Calculated properties

crystal; symmetry; theory; result; measured
ordered Sc0.2Al0.8N; Imm2; DFT-r2SCAN; "Voigt–Reuss–Hill shear modulus 98.91 GPa; Hill Young's modulus E_H 253.8 GPa; ν (Hill average) 0.283; speed of sound (longitudinal, polycrystalline) 9.928 km/s; S-wave velocity of the polycrystalline material 5.460 km/s"; -
Ti2CrSiC4; P3m1; PET-OMat-S (machine-learned potential); "Voigt–Reuss–Hill shear modulus 65.29 GPa; Hill Young's modulus E_H 173.6 GPa; single-crystal elastic constant C11 291.2 GPa; single-crystal elastic constant C12 132.6 GPa; single-crystal elastic constant C13 124.1 GPa; single-crystal elastic constant C33 206.2 GPa"; -
Cu5Ge; C2/m; MACE-MPA-0 (machine-learned potential); "Voigt–Reuss–Hill shear modulus 35.29 GPa; Hill Young's modulus E_H 96.67 GPa; ν (Hill average) 0.369; speed of sound (longitudinal, polycrystalline) 4.444 km/s; S-wave velocity of the polycrystalline material 2.022 km/s; Debye characteristic temperature from elastic data 292.3 K"; -
Sc4H11F; Cm; PET-MAD-S 1.6 (machine-learned potential); "Voigt–Reuss–Hill shear modulus 54.13 GPa; Hill Young's modulus E_H 133.8 GPa; ν (Hill average) 0.236; speed of sound (longitudinal, polycrystalline) 7.520 km/s; S-wave velocity of the polycrystalline material 4.421 km/s; Debye characteristic temperature from elastic data 733.5 K"; -
Ta4Mo3Ir; Pmmm; PET-MAD-S 1.6 (machine-learned potential); "Voigt–Reuss–Hill shear modulus 93.49 GPa; Hill Young's modulus E_H 242.2 GPa; ν (Hill average) 0.295; speed of sound (longitudinal, polycrystalline) 4.612 km/s; S-wave velocity of the polycrystalline material 2.485 km/s; Debye characteristic temperature from elastic data 324.4 K"; -
Mg2Cu2Si3; C2/m; PET-OMat-S (machine-learned potential); "Voigt–Reuss–Hill shear modulus 19.68 GPa; Hill Young's modulus E_H 54.64 GPa; ν (Hill average) 0.388; speed of sound (longitudinal, polycrystalline) 5.196 km/s; S-wave velocity of the polycrystalline material 2.222 km/s; Debye characteristic temperature from elastic data 300.1 K"; -
TlLaTe2; R-3m; MACE-MPA-0 (machine-learned potential); "Voigt–Reuss–Hill shear modulus 15.39 GPa; Hill Young's modulus E_H 39.27 GPa; single-crystal elastic constant C11 54.44 GPa; single-crystal elastic constant C12 17.24 GPa; single-crystal elastic constant C13 19.47 GPa; single-crystal elastic constant C33 43.17 GPa"; -
δ-tantalum nitride; -; PET-OMAD-S (machine-learned potential); "Voigt–Reuss–Hill shear modulus 152.6 GPa; Hill Young's modulus E_H 402.9 GPa; single-crystal elastic constant C11 729.1 GPa; single-crystal elastic constant C12 195.8 GPa; single-crystal elastic constant C44 103.1 GPa; ν (Hill average) 0.320"; TaN (hcp): Young's modulus 575.6 GPa